GGA-PBEsol gives Mg2Sc (P63/mmc) (on the lattice of Mg2Y) a mean nearest-neighbour (NN) spacing of 3.297 Å and an average distance from the Sc site to its 12 nearest neighbors of 3.305 Å.
PBE+D3(BJ) predicts that HfTiSe4 (C2/m) has an E_f of -1.21 eV/atom.